diamond-cubic Ge, (Al$_\text{Ge}$–Sb$_\text{Ge}$) defect complex, at the measured lattice, charge 0, atom: Ge with 1 Al at 2.43 Å and 3 Ge at 2.44 Å, 2.4 Å from the defect / PBEsol ΔSCF on r²SCAN geometries (remark: such values missed their lab check; one k-point can split like atoms by about 0.3 eV) / E$_B$(Ge 2p) − E$_B$(Ge 2p, perfect crystal) -0.34 eV
reaction SiH$_3$N(CH$_3$)$_2$* → SiH$_2$N(CH$_3$)$_2$* + H* on Ru/Si-terminated CsCl-type RuSi(110) precovered with 14.4 Si per nm², surface cell area 0.97 nm² / harmonic transition-state theory on RPBE//rev-vdW-DF2 (remark: the surface itself rearranges; may be too fast, as any rise to the separated fragments isn't counted) / base-10 logarithm of the reactive sticking coefficient at 300 °C -13.3
AbbA BccB-to-AbbA CaaC sliding path of the Se-In-In-Te-Te-In-In-Se (bottom to top) In$_2$SeTe bilayer of GaSe-type layers, stacking written from the bottom layer up, anion sites capitalized / optB86b-vdW (remark: the same calculation in r2SCAN+rVV10 missed its lab check; sensitive to the choice of valence shells) / Frenkel–Kontorova width of a shear-type domain wall 3.27 nm
aqueous Si(OH)$_3$-OSi(OH)$_3$ + H$_3$PO$_4$ reaction (Si–O cleavage, SiO$_2$ cluster model), explicit solvation by 6 further H2O, 1 mol dm⁻³ etchant, by an associative mechanism / ωB97M-V/C-PCM//B3LYP-D4 (remark: this method missed its lab check) / relative Gibbs energy of the pre-reactive complex (25 °C, separated reactants as zero) 3.4 kJ/mol / ΔG of TS1 for Si-O bond formation at 25 °C with respect to the separate reactants 63.3 kJ/mol / G(adduct intermediate) − G(separated reactants) at 25 °C 55.2 kJ/mol / free energy of the second transition state (Si–O bond breaking and hydrogen transfer) with respect to the isolated reactants at 25 °C 72.7 kJ/mol / Gibbs free energy of the product complex relative to the separated reactants at 25 °C 26.4 kJ/mol